crystal  symmetry  functional  remark  magnetic moment per atom [μB/atom]
beta-Ti3Au  Pm-3n  optB86b-vdW  -  0.00
CsGdCdSe3  Cmcm  PBE0  in its own antiferromagnetic order  0.00
tetragonal Mo2N  -  r2SCAN+rVV10  -  0.00
ZrCl3  P63/mcm  rVV10  -  0.00